{"compound": "ScTlO2", "space_group": "Pmmn", "method": "HSE06", "theoretical smallest valence-to-conduction band separation at the same k-point [eV]": 0.96}
{"compound": "Pd2YBa", "space_group": "Pmmn", "method": "r2SCAN", "theoretical VBM–CBM gap [eV]": 0.00}